crystal; symmetry; method; result
Mo4 Na2 O13; P-1; DFT-r2SCAN; "conduction-band effective mass along a 0.71 m_e; electron effective mass at 8° from the b axis 7.8 m_e"
F4 Fr1 Mo1; P4/mbm; r²SCAN+U; in-plane electron effective mass m*ab 0.68 m_e